DFT results

We ran r²SCAN+rVV10 on PdSr2Zn (#38) and found that its shear modulus is 17 GPa and its Young's modulus is 44 GPa. We ran r2SCAN meta-GGA on N8NbTi7 (#225) and found that its shear modulus is 197 GPa and its Young's modulus is 485 GPa. We ran r²SCAN+rVV10 on Au2Sr3 (#148) and found that its shear modulus is 12 GPa and its Young's modulus is 33 GPa. We ran r2SCAN meta-GGA on Ni4P2Ti (#136) and found that its shear modulus is 78 GPa and its Young's modulus is 209 GPa. When Sr14Sn3As12 (R3) is calculated with r²SCAN+rVV10, the shear modulus is 27 GPa and the Young's modulus is 66 GPa. When Cs2HgTe (Fm-3m) is calculated with r²SCAN+rVV10, the shear modulus is 7 GPa and the Young's modulus is 19 GPa. When FeBi2 (I4/mcm) is calculated with r2SCAN meta-GGA, the shear modulus is 19 GPa and the Young's modulus is 52 GPa. We ran r²SCAN+rVV10 on CuPb24Sn7Te32 (#160) and found that its shear modulus is 21 GPa and its Young's modulus is 53 GPa. When LiN5Ti4 (#87) is calculated with r2SCAN meta-GGA, the shear modulus is 201 GPa and the Young's modulus is 480 GPa. We ran r2SCAN meta-GGA on AlHf2Mo (#123) and found that its shear modulus is 66 GPa and its Young's modulus is 170 GPa. When OsTa4 (#87) is calculated with r2SCAN meta-GGA, the shear modulus is 93 GPa and the Young's modulus is 248 GPa. We ran r2SCAN meta-GGA on K2TiSi3O9 (R3) and found that its shear modulus is 43 GPa and its Young's modulus is 101 GPa. When Ga2GeTe (#122) is calculated with r2SCAN meta-GGA, the shear modulus is 33 GPa and the Young's modulus is 83 GPa. When β-silver aluminium oxide is calculated with r2SCAN meta-GGA, the shear modulus is 32 GPa and the Young's modulus is 88 GPa. When LaGaSe2 (R-3m) is calculated with r²SCAN+rVV10, the shear modulus is 21 GPa and the Young's modulus is 54 GPa. We ran r2SCAN meta-GGA on AsSi31Ti16 (#5) and found that its shear modulus is 123 GPa and its Young's modulus is 288 GPa.